| compound | symmetry | system | functional | remark | result |
|---|---|---|---|---|---|
| Sr<sub>2</sub>ZrO<sub>2</sub>S<sub>2</sub> | No. 139 | - | SevenNet-0 (machine-learned potential) | without LO-TO splitting | top zone-centre optical mode 418 1/cm |
| Ba<sub>3</sub>In<sub>2</sub>O<sub>6</sub> | No. 139 | -0.8% biaxial strain in the (001) plane | SCAN0 | doubtful | reflectance at 589 nm 10.16 % |